At the r2SCAN+U level, Pu3NaCs4O12 (space group I4/m) shows an average Cs Bader charge of 0.86 e, an average Na Bader charge of 0.91 e, an average Pu Bader charge of 2.70 e and an average O Bader charge of -1.04 e.
At the DFT-r2SCAN level, Gd3Ru (space group Pnma) shows an average Gd Bader charge of 0.80 e and an average Ru Bader charge of -2.39 e.
At the r2SCAN+rVV10 level, ZnSb2F8 (space group C2/m) shows an average Zn Bader charge of 1.55 e, an average Sb Bader charge of 2.27 e and an average F Bader charge of -0.76 e.
According to r2SCAN+U, PuTl3Na3I8 (space group R-3m) has an average Na Bader charge of 0.87 e, an average Tl Bader charge of 0.61 e, an average Pu Bader charge of 1.43 e and an average I Bader charge of -0.74 e.
According to DFT-r2SCAN, Ir4Co3Fe (space group I4/mmm) has an average Fe Bader charge of 0.78 e, an average Co Bader charge of 0.46 e and an average Ir Bader charge of -0.54 e.
At the DFT-r2SCAN level, Cs3U2O10P (space group C2/c) shows an average Cs Bader charge of 0.90 e, an average U Bader charge of 3.02 e, an average P Bader charge of 3.87 e and an average O Bader charge of -1.26 e.
According to DFT-r2SCAN, AgCa3Sr4 (space group P4/mmm) has an average Sr Bader charge of 0.94 e, an average Ca Bader charge of -0.65 e and an average Ag Bader charge of -1.73 e.
According to r2SCAN+rVV10, YLaTe2 (space group R3m) has an average La Bader charge of 1.27 e, an average Y Bader charge of 1.69 e and an average Te Bader charge of -1.48 e.
At the DFT-r2SCAN level, NiPdSe2 (space group P-1) shows an average Ni Bader charge of 0.52 e, an average Pd Bader charge of 0.16 e and an average Se Bader charge of -0.34 e.
At the r2SCAN+U level, Co4Cu3LaO12 (space group Im-3) shows an average La Bader charge of 2.15 e, an average Cu Bader charge of 1.32 e, an average Co Bader charge of 1.57 e and an average O Bader charge of -1.03 e.
According to r2SCAN+rVV10, C24H10F10Hg (space group P-1) has an average Hg Bader charge of 0.67 e, an average C Bader charge of 0.23 e, an average H Bader charge of 0.06 e and an average F Bader charge of -0.68 e.
At the DFT-r2SCAN level, VCo2Pd (space group R-3m) shows an average V Bader charge of 1.13 e, an average Co Bader charge of -0.26 e and an average Pd Bader charge of -0.61 e.